{"formula": "C15 CaPt2", "xc": "DFT (PBEsol)", "electronic DOS in a window of about ±0.2 eV centered on the Fermi energy [states/eV per atom]": 0.706}
{"formula": "rhombohedral C1 Cr1 Nb1 Si1", "sg": "R3m", "xc": "DFT (PBE)", "electronic DOS in a window of about ±0.2 eV centered on the Fermi energy [states/eV per atom]": 0.867, "average Fermi velocity [10⁵ m/s]": 2.682, "spin polarisation of the electronic states near the Fermi level [%]": -15.61, "maximum atom-resolved spin moment [μ_B]": 0.501}